First-principles data

## H2O on chlorine-terminated monoclinic HfO2(-111) with terminal and bridging Cl densities of 2.3 and 6.9 per nm², coverage 0.76 per nm², intact
r2SCAN+rVV10 results
remark: not checked against measurements
energy of adsorption, negative when adsorption is favorable: -0.39 eV

## reaction MnBr(CO)4(g) → Mn(CO)4(g) + Br(g)
PBE0-D3(BJ)//ωB97X-D3(BJ) results
remark: not checked against measurements; a ground state's spin is unsure
D_0: 3.23 eV

## bare Cu(111), reaction [C4H9O3P]H* + Ru(EtCp)2 → [C4H9O3P]Ru(EtCp)* + EtCpH (Ru(EtCp)2 = bis(ethylcyclopentadienyl)ruthenium) at a full inhibitor layer of butylphosphonic acid (bound by BuPO3H2 → PC4H10O3* + ½ H2; 5.4 per nm²), 1.48 nm² cell, gas at 10 Pa
transition-state theory on rev-vdW-DF2//r2SCAN+rVV10 results
remark: not checked against measurements; from a constrained structure, not a true saddle; the final products' energy is unknown; with estimated vibrations
lg(r_net / s⁻¹) per site, competing pathways excluded, T = 150 °C: -74.4
lg(r_net / s⁻¹) per site, competing pathways excluded, T = 250 °C: -60.3
lg(r_net / s⁻¹) per site, competing pathways excluded, T = 350 °C: -50.7

## gas-phase dissociative ionization e⁻ + In(iPr)3 → In(iPr)2⁺ + iPr + 2 e⁻
r2SCAN-D4//ωB97X-D3(BJ) results
remark: not checked against measurements
thermodynamic threshold energy at 0 K: 7.45 eV

## V_O near the a-HfO2/a-In2O3 interface, 5.4 Å into the amorphous HfO2 from interface 1
HISS results
remark: one site in one model; one charge is only metastable; the same calculation in HSE06 missed its lab check
defect level (+1/0) above EV of a-In2O3: 3.48 eV

## amorphous multicomponent oxide with In, Ga and Zn cations in a mole ratio of 1:3:6, O atom (bonded to 2 Ga; 3.86 Å from the defect) at an O vacancy holding one H (charge -1; as H on metal; the missing O was bonded to 2 Ga and 1 Zn; nearest metals Ga at 1.8 Å, Zn at 2.0 Å, Ga at 2.4 Å, Zn at 2.5 Å and Zn at 3.1 Å)
HSE06 on r2SCAN geometries results
remark: such values missed their lab check; a learned potential made the glass; it may ionize in a larger cell; metals trap two of the electrons, and in HSE06 such forms are almost never as stable as charge +1; the sign means little, as η is near 1
C_Q(¹⁷O): -5.33 MHz

## ZrO2 (Pca21), Pd on Zr's site, in the growth that favours it most, with chemical potentials relative to the elements of -0.08 eV for Pd and -8.99 eV for Zr
r2SCAN with HSE06 band edges results
remark: not checked against measurements
formation energy with the Fermi level at midgap: 1.43 eV

## Si27C18O45H54 supercell representing low-k OSG (SiCOH) with 2 terminal methyls per 3 Si, one triplet O2 molecule, at one cell's bottleneck, centred 1.9 Å from the nearest atom of the undisturbed glass, closest contact O to H 2.31 Å
r2SCAN+rVV10 results
remark: not checked against measurements; the glass is a bond-switching model; the search can miss sites where the gas takes an electron or reacts; the gas only turns or shifts at the saddle; the top is approximate, as no saddle converged
energy barrier for permeation from the gas phase to the highest saddle point on the most favourable path through the glass: 0.07 eV
activation energy for diffusion, from the most stable site to the top of the easiest path through the glass: 0.35 eV
zero-point vibrational energy correction to the permeation barrier height: 0.03 eV